First-principles data

PBEsol gives Ba2SrMoO6 (Fm-3m) a me* of 0.76 m₀. SCAN gives Hg1 Mg3 S4 (Cmmm) a me* of 0.25 m₀.